crystal	space group	case	functional	remark	result
InSb	#216	antiphase boundary on (110), after sliding sideways from the ideal structure, under 2% tensile biaxial strain in the plane	DFT (r2SCAN)	not checked against measurements	planar fault energy 207 mJ/m²
BP	#216	inclusion of four hexagonally stacked layers on (111), both faces together	DFT (r2SCAN)	not checked against measurements	planar fault energy 182 mJ/m²; unrelaxed fault energy 210 mJ/m²